First-principles data

We ran DFT-r2SCAN on Pd substituting for Co in Ti2Co6B (Fm-3m) (1 in 24) (remark: doubtful) and found that its substitution energy is 0.1 eV. When a trigonal B1 Hf4 In2 N1(101̄0) slab (P3̄m1, no. 164) (11.5 Å film) is calculated with DFT-HSE06, the DOS within ~0.2 eV of E_F is 0.446 states/eV per atom. We ran DFT-PBEsol on a rhombohedral As2 Ga5 N2 P1(112̄0) slab (R3m, no. 160) (7.3 Å film) and found that its ionization potential (IP) is 5.2 eV. When monoclinic ordered TaWS₁.₅Se₂.₅ (Pm, no. 6) is calculated with rVV10, the DOS within ~0.4 eV of E_F is 0.401 states/eV per atom.